Simulation summary

formula  space group  case  theory  result
trigonal Al1 In2 Sb3  P3m1, #156  -  r2SCAN  arithmetic mean of the Voigt and Reuss shear moduli 25.32 GPa; E_VRH 64.47 GPa; C11 85.37 GPa; C12 30.35 GPa; C13 25.58 GPa
cubic Ge1 Ni1 Ti1  F-43m, #216  in the TiNiSn lattice  SevenNet-0+D3(BJ) (machine-learned potential)  arithmetic mean of the Voigt and Reuss shear moduli 33.13 GPa; E_VRH 86.95 GPa; C11 114.6 GPa; C12 58.44 GPa; C44 36.99 GPa; VRH Poisson's ratio 0.312
tetragonal Al2 La1 O6 Sc1  P4/mmm, #123  -  SevenNet-0 (machine-learned potential)  arithmetic mean of the Voigt and Reuss shear moduli 94.36 GPa; E_VRH 245.8 GPa; C11 335.7 GPa; C12 157.1 GPa; C13 131.6 GPa; C33 352.2 GPa
Cr2Fe2Ni  Fmm2  -  MEAM (force field)  arithmetic mean of the Voigt and Reuss shear moduli 85.44 GPa; E_VRH 221.4 GPa
tetragonal Ge1 Se1 Sn1 Te1  P4/mmm, #123  -  PET-OMat-S (machine-learned potential)  arithmetic mean of the Voigt and Reuss shear moduli 24.67 GPa; E_VRH 62.72 GPa; C11 75.20 GPa; C12 51.25 GPa; C13 6.73 GPa; C33 132.3 GPa
hexagonal Co6 Ge3 Si3 Zr1  P-6m2, #187  -  MACE-MPA-0 (machine-learned potential)  arithmetic mean of the Voigt and Reuss shear moduli 100.1 GPa; E_VRH 255.6 GPa; C11 302.8 GPa; C12 117.9 GPa; C13 105.6 GPa; C33 477.9 GPa
In4PAs2Sb  I-42m  -  PET-OMAD-S (machine-learned potential)  arithmetic mean of the Voigt and Reuss shear moduli 25.16 GPa; E_VRH 65.27 GPa; C11 76.25 GPa; C12 43.12 GPa; C13 42.78 GPa; C33 72.38 GPa
α-silver aluminate  -  -  LDA  arithmetic mean of the Voigt and Reuss shear moduli 68.74 GPa; E_VRH 183.8 GPa; C11 326.2 GPa; C12 93.42 GPa; C13 84.42 GPa
SnPbSi6  R3m  -  GFN1-xTB (tight binding)  arithmetic mean of the Voigt and Reuss shear moduli 13.27 GPa; E_VRH 36.33 GPa; C11 93.13 GPa; C12 43.90 GPa; C13 21.57 GPa; C33 68.43 GPa
trigonal Al4 Mo1 Ni2 Ru2  P3m1, #156  -  PET-OMat-S (machine-learned potential)  arithmetic mean of the Voigt and Reuss shear moduli 16.72 GPa; E_VRH 48.15 GPa; C11 146.7 GPa; C12 135.4 GPa; C13 116.0 GPa; C33 174.8 GPa
rhombohedral ordered Al0.5In0.5N  R-3m, #166  -  PET-MAD-S 1.6 (machine-learned potential)  arithmetic mean of the Voigt and Reuss shear moduli 133.3 GPa; E_VRH 333.9 GPa; C11 421.4 GPa; C12 154.3 GPa; C13 91.76 GPa; C33 505.8 GPa
K2MgO2  Immm  -  MACE-MPA-0 (machine-learned potential)  arithmetic mean of the Voigt and Reuss shear moduli 11.79 GPa; E_VRH 31.66 GPa; VRH Poisson's ratio 0.342; longitudinal sound velocity vl (polycrystalline) 4.531 km s⁻¹; polycrystalline transverse sound velocity 2.221 km s⁻¹; ΘD (elastic) 279.9 K